crystal	symmetry	case	theory	remark	result
Al–Y co-doped polar o-phase ZrO2 (Pca2_1) with Al on 3.12% and Y on 3.12% of cation sites, compensated by vacancies on 1.56% of O sites	-	stress-free, one quasi-random Zr30AlYO63 cell	DFT (LDA)	not checked against measurements	mean optical dielectric constant 5.36
gas-phase reaction Zr(NMe2)3(NiPr2) → ZrH(NMe2)3 + iPrN=CMe2	-	-	ωB97M-V//PBE0-D3(BJ)	not checked against measurements	reaction enthalpy at 298 K 168.0 kJ/mol; reaction Gibbs free energy at 298 K and 1 bar 109 kJ/mol; reaction Gibbs free energy at 500 K and 1 bar 67 kJ/mol; reaction Gibbs free energy at 700 K and 1 bar 25 kJ/mol
bcc W(110) metal-to-metal contact with an interfacial layer of melt-quenched TaN, ca. 5 Å thick	-	mean of 3 small samples, listed from the bottom up, close-packed rows parallel	r2SCAN + Landauer transport	this method missed its lab check on sharp joins of pure metals; a learned potential made the glass; the film has reacted with the leads	area-normalized resistance 3.30 fΩ m²
a-SiC:H with 42 at.% H (modeled as Si40C44H60)	-	one triplet O2 molecule, at one cell's bottleneck, centred 1.46 Å from the nearest atom of the undisturbed glass, closest contact O to H 2.11 Å	r2SCAN+rVV10	not checked against measurements; the glass is a bond-switching model; the search can miss sites where the gas takes an electron or reacts; the gas is partly an ion, which semilocal DFT favours; another electronic state may be lower	percolation barrier for permeation through the glass, measured from the free gas 1.53 eV; diffusion activation energy ED (maximum along the most favourable pathway through the glass, measured from the most stable site) 1.43 eV; zero-point energy (ZPE) correction to the energy barrier for permeation 0.04 eV
TiSi(210) surface reaction CH2N* → HCN* + H* (Si-terminated slab, cell edges b < c < a)	-	-	rev-vdW-DF2	not checked against measurements	ΔE_rxn (species adsorbed separately) 0.50 eV
gaseous CCl2	-	name: dichloromethylene	ωB97M-V//ωB97X-D3(BJ)	-	Cl 3p AO contribution to the ionized MO (vertical ionization) 36 %; C 2p AO contribution to the ionized MO (vertical ionization) 36 %; C 2s AO contribution to the ionized MO (vertical ionization) 24 %; r.m.s. radius of the orbital that loses an electron on vertical ionisation 1.6 Å
substrate-free ZrO2 film 6 cation layers thick, cut parallel to the (001) plane of the antipolar Pbca crystal	-	indexed on a 10.1 × 5.3 × 5.1 Å cell, at +3% biaxial strain, bare	PBEsol on r2SCAN+rVV10 geometries	not checked against measurements	E_surf (mean of both faces, relative to the equally strained crystal) 1.5 J/m2; energy with respect to strain-free monoclinic bulk (P21/c) 570.2 meV per cation; energy of the equally strained parent crystal relative to the unstrained bulk monoclinic (P21/c) phase 136.2 meV per cation; magnitude of the vacuum-level offset between the two faces 0.00 eV
amorphous In-Ga-Zn-O (In:Ga:Zn = 2:1:2)	-	O atom (bonded to 2 In and 2 Zn; 3.85 Å from the defect) at an O vacancy (charge +2; the missing O was bonded to 2 In, 1 Ga and 1 Zn; nearest metals Zn at 1.9 Å, Ga at 2.0 Å, In at 2.4 Å, In at 2.6 Å and Ga at 3.3 Å)	HSE06 on r2SCAN geometries	such values missed their lab check; a learned potential made the glass	¹⁷O C_Q 3.05 MHz
aqueous-phase scission of the silicon–oxygen bond in Si(OH)F2-OSiH3 (a molecular model for SiO2) by the HF2⁻ ion	-	1 further explicit water, etchant at 1 mol/L, associative path	LC-ωPBE-D3(BJ)/SMD//B3LYP-D4	this method missed its lab check; with so few waters the separated reactants lie too high, so the etchant seems too reactive	ΔG of the reactant complex vs. separated reactants (25 °C) 13.8 kJ/mol; G_rel of the Si–F bond-forming, H-transfer transition state TS1 (25 °C, zero at separated reactants) 27.0 kJ/mol; Gibbs free energy of the intermediate (adduct) relative to the separated reactants at 25 °C -3.0 kJ/mol; free energy of the second transition state (Si–O bond breaking and hydrogen transfer) with respect to the isolated reactants at 25 °C 38.8 kJ/mol; ΔG of the product complex vs. separated reactants (25 °C) -14.3 kJ/mol
an extra Rb atom in hydrogenated amorphous silicon carbonitride (SiCN:H) with 39% H	-	Fermi level at mid-gap	DD-PBE0 on r2SCAN geometries	not checked against measurements; the glass is a bond-switching model	most stable charge state 1 e
CH2CH* dissociation to CH2C* + H* at the (321) surface of molybdenum	-	-	harmonic transition-state theory on RPBE//rev-vdW-DF2	-	log10(kf/s⁻¹) at 200 °C 10.0; log10(kf/s⁻¹) at 300 °C 10.6; log10(kf/s⁻¹) at 400 °C 11.0; log10 of the site-normalized backward rate constant in s⁻¹ at unit coverages, 300 °C 4.7
gaseous V(OH)3	-	name: trihydroxovanadium	binary-encounter-Bethe (BEB) theory on Hartree-Fock orbitals with an ωB97M-V threshold	not checked against measurements; Hartree-Fock's electronic state may differ from DFT's	total electron ionization cross section at 10 eV 0.0685 Å²; total electron ionization cross section at 12 eV 0.168 Å²; total electron ionization cross section at 15 eV 0.679 Å²; total electron ionization cross section at 20 eV 2.27 Å²; total electron ionization cross section at 30 eV 4.88 Å²; total electron ionization cross section at 50 eV 7.38 Å²
amorphous In-Ga-Zn-O (In:Ga:Zn = 2:3:1)	-	Zn atom (bonded to 4 O; 3.71 Å from the defect) at interstitial H (charge -1; as H on metal; nearest metals Zn at 1.6 Å, Ga at 2.6 Å, Ga at 2.7 Å, Ga at 3.1 Å and Ga at 3.1 Å)	DFT (r2SCAN)	not checked against measurements; a learned potential made the glass; usually not the lowest form at this charge; without the cell's charged background, about 0.2 eV higher per unit of positive charge; with the core hole its sign may differ	initial-state Zn 1s core-level shift (CLS) from the mean Zn binding energy in the defect-free film -0.13 eV; defect-induced initial-state shift in the Zn 1s binding energy of the same atom -0.30 eV
Ge–H bond-breaking reaction between the OH⁻ anion and the Ge model cluster GeH(GeH3)2-H with water as solvent	-	2 further explicit waters, etchant at 1 mol/L, associative path	r2SCAN-D4/SMD//B3LYP-D4	this method missed its lab check; rough, as its top isn't a saddle; ωB97M-V's barriers for Ge and SiGe are far above those from measured etch rates	ΔG‡ at 25 °C (maximum rise in G from the reactants or any prior minimum) 111.3 kJ/mol; log10 of the Eyring rate constant per bond (s⁻¹) at 25 °C and 1 M etchant -6.7
monoclinic HfO2	-	Ca replacing Hf (Ca_{Hf}), charge -2, no free-carrier scattering, 1e20 defects/cm³, averaged over directions	HSE06 (partly with r2SCAN force constants) + T-matrix and Boltzmann transport	the same calculation in r2SCAN missed its lab check on dopants that give free carriers; the defect's scattering is probably a little low; the host's anharmonic force constants fit less well than usual	κ_lat at 300 K with the defect modeled as a pure force-constant perturbation 11.7 W/(m K)
one Mn atom on free-standing monolayer h-BN with a 21.8° tilt boundary of pentagons and heptagons, with B-B bonds	-	where it lands from above, in a periodic sheet of 96 atoms	r2SCAN+rVV10	the cell has a second, opposite boundary	energy of the highest occupied state referenced to the atom-side vacuum level -3.77 eV; lowest unoccupied eigenvalue aligned to the electrostatic vacuum potential on the atom's side -2.45 eV
polar orthorhombic (Pca21) Hf0.25Zr0.75O2 with uncompensated vacancies on 4.69% of the O sites	-	stress-free, one quasi-random Zr24Hf8O61 cell, single domain, axis 1 the long one and 3 along the polarization as counted from fluorite	DFT (LDA)	not checked against measurements	piezoelectric tensor element e33 -2.29 C/m²; piezoelectric tensor element e31 -1.07 C/m²; piezoelectric tensor element e32 -1.56 C/m²; piezoelectric tensor element e15 -0.16 C/m²; piezoelectric tensor element e24 0.73 C/m²
aqueous cleavage of the Si-H bond of Si(NH2)3-H (a cluster model of hydrogen-rich nitride or polysilazane) by water	-	3 further explicit waters, in pure water, associative path	LC-ωPBE-D3(BJ)/SMD//B3LYP-D4	this method missed its lab check	ΔG(INT3) vs. separated reactants (bond broken, new group on the center, 25 °C) -9.0 kJ/mol; ΔG(TS4) vs. separated reactants (H transfer, 25 °C) -3.2 kJ/mol; ΔG of the product complex vs. separated reactants (25 °C) -105.5 kJ/mol
low-density non-crystalline InGaZnO4 (mass density 4.75 g/cm³)	-	Zn atom (neighbours O at 1.84, 1.85 and 1.93 Å; nearest metal In at 2.95 Å; 3.83 Å from the defect) at interstitial H (charge +1; as a hydroxyl; nearest metals In at 2.6 Å, In at 2.6 Å, Zn at 3.7 Å, Zn at 3.7 Å and Zn at 3.8 Å)	DFT (r2SCAN)	such values missed their lab check; a learned potential made the glass	C_Q (e²qQ/h) of ⁶⁷Zn 55.7 MHz; electric field gradient asymmetry parameter 0.34
LaMg4Cu	P-62m	r2SCAN structure	HSE06 + Boltzmann transport with a constant relaxation time	the same calculation in r2SCAN missed its lab check on Hall coefficients for a constant mean free path; so anisotropic that a polycrystal's value can lie far from the mean	ordinary low-field Hall coefficient RH for B ∥ a at 295 K (negative for electrons) 2.64 ×10⁻¹⁰ m³/C; low-field ordinary RH (295 K, H ∥ c) 13.8 ×10⁻¹⁰ m³/C; directionally averaged low-field Hall coefficient R0 at T = 295 K 6.34 ×10⁻¹⁰ m³/C
Mn substitution for Si at the (011) TB of C54 TiSi2	-	one solute atom per 1.13 nm², with a the shortest axis and c the longest	DFT-PBEsol	not checked against measurements; the fracture surfaces are metastable	Rice-Wang ΔW_sep per solute, most favorable free-surface site on either side of the fracture (< 0 embrittling) -0.59 eV
isolated Ru⁰–Te⁰ atom pair	-	lowest electronic state found, classical scattering by the repulsive part of the potential, Te striking Ru at rest, by laboratory energy	scalar-relativistic r2SCAN	not checked against measurements	elastic stopping cross section at 226 eV 600 eV Å²; elastic stopping cross section at 679 eV 1170 eV Å²; elastic stopping cross section at 2262 eV 2170 eV Å²; elastic stopping cross section at 6787 eV 3550 eV Å²
InP	F-43m	ordered alloy with S on 1 of 8 P sites, neutral In8P7S cell of symmetry F-43m, in shear on (111) along [11-2], other stresses relaxed	RPBE	-	true shear stress at a shear strain of 1.4% 0.26 GPa; true shear stress at a shear strain of 3.5% 0.63 GPa; true shear stress at a shear strain of 7% 1.19 GPa; true shear stress at a shear strain of 10.5% 1.66 GPa; true shear stress at a shear strain of 14% 2.01 GPa; true shear stress at a shear strain of 17.5% 2.27 GPa
amorphous In-Ga oxide (In:Ga = 3:1)	-	In atom (bonded to 6 O; 3.70 Å from the defect) at an O vacancy (charge 0; the missing O was bonded to 3 In and 1 Ga; nearest metals Ga at 1.6 Å, In at 1.9 Å, In at 2.4 Å, In at 2.5 Å and In at 3.7 Å)	HSE06 on r2SCAN geometries	such values missed their lab check, which had only other elements; a learned potential made the glass	¹¹⁵In quadrupole coupling C_Q (eQV_zz/h) 116 MHz
AgMgLa	#189	r2SCAN structure	r2SCAN + Boltzmann transport with a constant mean free path	not checked against measurements	three-axis average of the transverse orbital MR at a field-mean free path product of 100 T nm 2.2 %; three-axis average of the transverse orbital MR at a field-mean free path product of 1000 T nm 64 %; longitudinal orbital MR ratio [ρ(B) − ρ(0)]/ρ(0) at Bℓ = 100 T nm, three-axis mean 1.3 %; longitudinal orbital MR ratio [ρ(B) − ρ(0)]/ρ(0) at Bℓ = 1000 T nm, three-axis mean 25 %
Th-segregated Ir(111)/wz-AlN(000-1) coincidence interface, N-terminated	-	one solute atom per 0.77 nm², matched at 4:3 surface cells, rotated by 30°, AlN strained by 1% and 1%	DFT-PBEsol	the same calculation in r2SCAN missed its lab check; an idealized interface, with no sites tried inside the AlN; includes a transfer of charge that parted faces wouldn't have	free-surface minus interface segregation energy per solute atom (Rice-Wang, negative = embrittling), with the solute on the AlN fracture surface -3.95 eV
NiSi	#62	random distribution of nickel vacancies, 6.2 per 100 lattice sites, or 12% of the Ni sites, atoms at rest, averaged over directions	r2SCAN + Kubo-Greenwood on PBEsol geometries	not checked against measurements; a cell changed shape, which a film might not allow	electrical resistivity in the T → 0 limit 59.7 μΩ·cm; specific residual resistivity of the defects ρ0/c 9.6 μΩ cm per % of sites
PtSi	#62	atomic site-swapping disorder, long-range order parameter 0.90, where 1 is ordered and 0 random	LDA on PBEsol geometries	the perfect host distorts too	density of states at the Fermi level 0.26 states/(eV atom); total energy per atom referenced to the perfect lattice 0.085 eV per atom
bare alpha-Al2O3 (0001)	-	reacted H2Se (split into HSe (on Al) and H (on O)), coverage 0.73 per nm²	r2SCAN on r2SCAN+rVV10 geometries	other products may be lower	change in vacuum level on adsorption (after minus before) 0.58 eV
SiF2* dissociation to SiF* + F* at the (0001) surface of ruthenium	-	-	optB88-vdW//rev-vdW-DF2	the same calculation in rev-vdW-DF2 missed its lab check	forward activation barrier from the adsorbed reactant 1.01 eV; TS energy vs. gas-phase reactant -1.69 eV
gaseous OsBr2⁺	-	sextet, cation of: osmium dibromide	r2SCAN-D4//ωB97X-D3(BJ)	-	change in electronic energy from sextet to quartet 0.20 eV
gaseous tris(acetylacetonato)iridium (Ir(acac)3)	-	O atom (bonded to C and Ir; one of 6 alike), isolated molecule	r2SCAN ΔSCF on r2SCAN+rVV10 geometries	its lab check passed, but lacked some of these elements	O 1s XPS binding energy on the vacuum scale with single-line experimental calibration 536.95 eV; oxygen 1s core-electron binding energy shift (ΔCEBE) from O bonded to 2 H in gaseous H2O -2.95 eV; initial-state O 1s chemical shift referenced to O bonded to 2 H atoms in the free H2O molecule 0.08 eV; core-hole screening part of the O 1s CLS relative to O coordinated to 2 H in an isolated H2O molecule -3.03 eV